First-principles data

Q: What does transition-state theory on r2SCAN+rVV10 give for the reaction O-Y(C5H5)2* + O3 → O-Y(C5H5)(C5H5O3)* (oxidant's insertion; following O-H* + YCp3 → O-Y(C5H5)2* + CpH; the grafted Y is bonded to one O and one OH of the surface) on low-cristobalite SiO2(101) with 4.9 single silanol groups per square nanometre (1.63 nm² cell) (remark: not checked against measurements; one determinant describes ozone poorly)?
A: The lg(r/s⁻¹) per free surface site, gas → TS, 1 Torr, 300 °C is 4.3, the lg(r/s⁻¹) per free surface site, gas → TS, 1 Torr, 400 °C is 3.8, the common logarithm of the rate constant in s⁻¹ for the adsorbed reactant to cross the barrier at 100 °C is 9.7, the common logarithm of the rate constant in s⁻¹ for the adsorbed reactant to cross the barrier at 200 °C is 10.2, the common logarithm of the rate constant in s⁻¹ for the adsorbed reactant to cross the barrier at 300 °C is 10.5 and the common logarithm of the rate constant in s⁻¹ for the adsorbed reactant to cross the barrier at 400 °C is 10.7.